DFT results

(Sr, W) co-doped monoclinic ZrO2 (P21/c) with 3.12% Sr and 3.12% W on the cation sites, stress-free, one quasi-random Zr30SrWO64 cell by r2SCAN+rVV10 (remark: not checked against measurements) => calculated band gap (counting any defect levels) 2.8 eV
cadmium(II) telluride (CdTe) (F-43m, #216), I_Te at the (111) CTB, a rotation twin, charge +1 by r2SCAN (remark: not checked against measurements) => segregation energy (on the site nearest the fault plane, negative if bound, from the side of the polar fault on which the guest's energy is lower) -0.006 eV
initially clean m-ZrO2(-111) with an adsorbed HF density of 0.8 × 10¹⁴ cm⁻², 1.33 nm² cell by HSE06//r2SCAN+rVV10 => shift of the vacuum level from the unmodified surface (against the potential deep in the slab) -0.09 eV
strontium-doped ZrO2 in the polar Pca2_1 phase, Sr on 6.25% of cation sites with compensating V_O on 3.12% of O sites, stress-free, one quasi-random Zr30Sr2O62 cell by LDA (remark: not checked against measurements) => Hill bulk modulus 203 GPa, Hill shear modulus 94 GPa